formula & case & theory & remark & result \\
\hline
(101) α-cristobalite SiO2 bearing 4.9 OCH3 groups per nm² & etch step (*O)3Si(OCH3) + HCl(g) → (*O)3SiCl + CH3OH(g) (HCl replacing OCH3), 1.63 nm² cell & r²SCAN+rVV10 & not checked against measurements & reactant adsorption energy (negative if bound) -0.37 eV; reaction energy from separated reactants to separated products 0.29 eV; reaction energy E_rxn (separated reactants to separated products, best of the sites sampled) 0.23 eV; adsorbed product complex energy with respect to the isolated reactants -0.12 eV; E_des of the gaseous product 0.42 eV \\
H-saturated Si(100)-2×1 (two H per dimer, one on each Si) & reaction Si-H* + Ti(NMe2)4 → Si-NMe2* + TiH(NMe2)3 (ligand's swap with surface hydrogen), 1.18 nm² cell & rev-vdW-DF2//r²SCAN+rVV10 & not checked against measurements & reactant adsorption energy (negative if bound) -0.66 eV; reaction energy from separated reactants to separated products 0.44 eV; reaction energy ΔE from non-interacting reactants to adsorbed products, desorption not included -0.14 eV; ΔE_des (gaseous product) 0.58 eV \\
germanium (100) surface in the 2×1 reconstruction with one hydrogen atom at each end of every dimer & etch step (*Ge)2(*GeH)Ge(NH2) + H2O(g) → (*Ge)2Ge(NH2)(OH) + *GeH2 (H2O breaking the Ge-Ge dimer bond), 1.28 nm² cell & r²SCAN+rVV10 & not checked against measurements & reactant adsorption energy (negative if bound) -0.45 eV; ΔE_rxn from isolated reactants to product -0.14 eV \\